Simulation summary

compound  symmetry  functional  shear modulus [GPa]  Young's modulus [GPa]
CsRhO2  C2/m  r²SCAN+rVV10  14.3  38.3